* ordered W0.2Mo0.8C in Amm2, +1.6% (001) biaxial strain, out-of-plane dimension fixed: MACE-MPA-0 (machine-learned potential) strain energy per atom 15.32 meV atom⁻¹, average in-plane normal stress (+ tensile, − compressive) 14.52 GPa
* Co4CdMgO8 in F-43m, biaxial ε_∥ = +1.5%, (110) plane: CHGNet 0.3.0 (machine-learned potential) strain energy per atom 1.587 meV atom⁻¹, average in-plane normal stress (+ tensile, − compressive) 1.557 GPa
* indium(II) sulfide, 2D form, -1.5% in-plane uniaxial strain perpendicular to the shortest lattice vector: PBEsol strain energy per atom 1.619 meV atom⁻¹, uniaxial membrane stress (negative in compression) -0.876 N/m
* lanthanum yttrium sulfide in P3m1, uniaxial strain ε = +0.5% along [11-20]: MACE-MPA-0+D3(BJ) (machine-learned potential) strain energy per atom 0.048 meV atom⁻¹, uniaxial stress σ (positive in tension) 0.125 GPa
* AlGa5P6 in Cm, biaxial ε_∥ = +1%, (001) plane: GFN1-xTB (tight binding) strain energy per atom 2.037 meV atom⁻¹, average in-plane normal stress (+ tensile, − compressive) 1.446 GPa
* NiPdPtFe in Pmmm, biaxial ε_∥ = +1%, (001) plane: MACE-MPA-0 (machine-learned potential) strain energy per atom 1.925 meV atom⁻¹, average in-plane normal stress (+ tensile, − compressive) 2.182 GPa
* Al2InBP4 in P3m1, uniaxial strain ε = +1.5% along [0001]: PET-OMAD-S (machine-learned potential) strain energy per atom 2.461 meV atom⁻¹, uniaxial stress σ (positive in tension) 2.706 GPa
* baddeleyite (zirconium(IV) oxide), biaxial ε_∥ = +1%, (001) plane: PBEsol strain energy per atom 2.767 meV atom⁻¹, average in-plane normal stress (+ tensile, − compressive) 3.863 GPa
* ordered Si0.5Ge0.5C7 in Imm2, +3% (001) biaxial strain, out-of-plane dimension fixed: PBE (remark: doubtful) strain energy per atom 29.20 meV atom⁻¹
* fluorite-type cobalt disilicide in Fm-3m, uniaxial strain ε = -3% along [111]: PET-MAD-S 1.6 (machine-learned potential) strain energy per atom 8.579 meV atom⁻¹, uniaxial stress σ (positive in tension) -7.580 GPa
* PtRu in P-6m2, biaxial ε_∥ = +3%, (11-20) plane: PET-OMat-S (machine-learned potential) strain energy per atom 33.39 meV atom⁻¹, average in-plane normal stress (+ tensile, − compressive) 12.26 GPa
* TiCaBaO4 in I4mm, biaxial ε_∥ = +1.6%, (100) plane: MACE-MPA-0 (machine-learned potential) strain energy per atom 3.944 meV atom⁻¹, average in-plane normal stress (+ tensile, − compressive) 2.640 GPa
* ScGe2SbTe5 in P3m1, biaxial ε_∥ = -2.4%, (0001) plane: B3LYP (remark: doubtful: it includes the strain energy of another functional's geometry) strain energy per atom 17.00 meV atom⁻¹
* ordered In0.5Al0.5P in P3m1, +2% (11-20) biaxial strain, out-of-plane dimension fixed: PET-MAD-S 1.6 (machine-learned potential) strain energy per atom 9.744 meV atom⁻¹, average in-plane normal stress (+ tensile, − compressive) 3.236 GPa
* VZrSe4 in Pc, biaxial ε_∥ = +0.8%, (001) plane: SevenNet-l3i5 (machine-learned potential) (remark: doubtful: it relaxed to a cell whose proportions differ from the given one's by over 8%) strain energy per atom 0.742 meV atom⁻¹, average in-plane normal stress (+ tensile, − compressive) 0.686 GPa
* Al4ZnMgO8 in F-43m, biaxial ε_∥ = +3.6%, (001) plane: rigid-ion Morse (force field) strain energy per atom 14.56 meV atom⁻¹, average in-plane normal stress (+ tensile, − compressive) 6.636 GPa
* Mo3WS5Se3 in Pm, uniaxial strain ε = +1% along [010]: GFN1-xTB (tight binding) (remark: doubtful: it relaxed to a cell whose proportions differ from the given one's by over 8%) strain energy per atom 0.810 meV atom⁻¹, uniaxial stress σ (positive in tension) 1.393 GPa
* Ga4In2As5Sb in P3m1, uniaxial strain ε = -1% along [11-20]: PBE strain energy per atom 0.649 meV atom⁻¹, uniaxial stress σ (positive in tension) -0.794 GPa
* ordered Zr0.5Ti0.5Te2, 2D form, +2.4% in-plane biaxial strain: PBEsol strain energy per atom 7.800 meV atom⁻¹, mean in-plane 2D stress (positive = tensile) 1.097 N/m
* ordered Hf0.75Zr0.25O2 in P-4m2, biaxial ε_∥ = -0.8%, (100) plane: PET-MAD-S 1.6 (machine-learned potential) strain energy per atom 1.294 meV atom⁻¹, average in-plane normal stress (+ tensile, − compressive) -2.478 GPa
* Cu3AgCo4 in I4/mmm, ε = +2.4% along [001], all other strain components zero: EAM (force field) strain energy per atom 3.217 meV atom⁻¹, uniaxial stress σ (positive in tension) 3.473 GPa
* ordered FeGe0.25Si0.75 in R3, +3% (0001) biaxial strain, out-of-plane dimension fixed: PET-OMat-S (machine-learned potential) strain energy per atom 27.14 meV atom⁻¹, average in-plane normal stress (+ tensile, − compressive) 11.71 GPa
* alpha-NaOH in Cmcm, -1.5% uniaxial strain along [010]: PBE strain energy per atom 0.334 meV atom⁻¹, uniaxial stress σ (positive in tension) -0.302 GPa
* B3 aluminum monophosphide, biaxial ε_∥ = +1%, (001) plane: PBEsol strain energy per atom 1.573 meV atom⁻¹, average in-plane normal stress (+ tensile, − compressive) 1.220 GPa